{"compound": "H-terminated Si(100)-(2×1) (one H per dimer atom)", "system": "band of the C-C stretch of CH3 bonded to C (mixed with the rock of CH3 bonded to C; the highest in wavenumber of 3 such; one mode per cell) at the reacting site after the step Si-H* + Hf(NEtMe)4 → Si-Hf(NEtMe)3* + HNEtMe, 1.2 nm² cell", "method": "r²SCAN+rVV10", "remark": "not checked against measurements; the product may have lower forms", "infrared intensity (per cell, field normal to the surface) [km/mol]": 3.7}
{"compound": "α-cristobalite SiO2(101) with 4.9 single silanols per nm²", "system": "band of the O-H stretch of weakly hydrogen-bonded OH bonded to Si (the lower in wavenumber of 2 such; 2 modes per cell) at the reacting site before the step Mo(CO)6 → Mo(CO)5* + CO, 1.6 nm² cell", "method": "r²SCAN+rVV10", "remark": "not checked against measurements", "infrared intensity (per cell, field normal to the surface) [km/mol]": 34}
{"compound": "β-Si3N4(0001) with 6.0 NH2/nm² and 6.0 NH/nm²", "system": "band of the N-H stretch of hydrogen-bonded NH2 bonded to Hf and Si (one mode per cell) at the reacting site after the step N-H* + HfI4 → N-HfI3* + HI, 1.5 nm² cell", "method": "GGA-PBEsol", "remark": "not checked against measurements; the product may have lower forms; rough, from few k-points", "infrared intensity (per cell, summed over both in-plane directions) [km/mol]": 500}